Simulation summary

Formula & Symmetry & Case & Theory & Substitutional energy [eV] \\
\hline
NbMoSe4 & P-6m2, #187 & Sb_Se defect (next to 3 Nb), 1 in 16 & PBE+D3(BJ) & 1.64 \\